First-principles data

| crystal | method | work of separation [J/m²] | shortest distance across [Å] | interface dipole [eV] |
|---|---|---|---|---|
| layered hexagonal MgMoN₂(10-12) deposited on kesterite-type Cu₂ZnGeTe₄(100) | r2SCAN+rVV10 | 1.11 | 1.87 | -0.19 |